First-principles data

crystal, symmetry, system, method, HSE06 ionization potential of the most stable surface [eV], EA (HSE06) [eV]
RbLiO, Cmce, (100) surface, "HSE06, as a correction to r2SCAN", 2.17, -1.55